compound, space group, functional, result
Ba1 Rh2 Si1, No. 59, r²SCAN, unscreened plasma energy of free electrons 3.22 eV; least unscreened plasma energy over polarisations 2.03 eV; lowest plasmon 17.10 eV; sunlight absorbed by an opaque piece 48 %; daylight through a 10 nm film 27 %; width of hyperbolic range 0.00 eV
Fe1 Pd12 Sb3, No. 123, r²SCAN, nearest neighbours (Fe–Pd) 2.73 Å; nearest neighbours (Pd–Pd) 2.73 Å; nearest neighbours (Pd–Sb) 2.78 Å
FrLiCmO3, No. 63, r²SCAN, "sizes of spin moments (with spin-orbit coupling, Cm) 5.55 μB; net spin moment (with spin-orbit coupling) 5.82 μB per formula unit"
Ag1 K2 Se4 V1, No. 70, r2SCAN+rVV10, "electrons per atom (filled shells, K 3p) 6.0; band centre from the valence band top (filled shells, K 3p) -13.61 eV; electrons per atom (filled shells, Ag 4d) 9.7; band centre from the valence band top (filled shells, Ag 4d) -3.92 eV; electrons per atom (filled shells, V 3d) 3.8; band centre from the valence band top (filled shells, V 3d) -2.31 eV"